First-principles data

We ran LAK on r2SCAN geometries on a Ga atom (neighbours O at 1.80, 1.83, 1.83 and 1.89 Å; nearest metal Zn at 2.90 Å; 4.4 Å from the defect) at an O vacancy holding two H (charge +1; as H2; the missing O was bonded to 1 In, 1 Ga and 1 Zn; nearest metals In at 2.1 Å, Zn at 2.4 Å, Zn at 2.9 Å, Ga at 3.0 Å and Ga at 3.2 Å) in amorphous InGaZnO4 cooled from the melt at 3 K/ps (remark: a learned potential made the glass; it may ionize in a larger cell; this form is never the stable one in HSE06) and found that its local s spin magnetization inside the PAW sphere is 0.006 electrons, its p contribution to the atom's net spin in its projector augmented-wave (PAW) sphere is 0.006 electrons and its d spin density integrated over the atom's PAW sphere is 0.001 electrons.
We ran PBEsol at r2SCAN's lattice on H at an interstitial site next to a C substitutional on Si in α-quartz SiO2 (charge -1, C1 symmetry, local vibrational mode: the highest of 6, mainly a stretch of C-H) and found that its harmonic wavenumber ν̃ is 2828 cm⁻¹.